We ran r2SCAN on Ni4Co15V in P4/mmm, No. 123 and found that its avg. Bader vol. (V) is 9.3 Å³, its avg. Bader vol. (Co) is 10.8 Å³ and its avg. Bader vol. (Ni) is 10.9 Å³.

When Ba3MgIn in Cmcm is calculated with r2SCAN, the ρλ along the worst axis is 147 ×10⁻¹⁶ Ω m².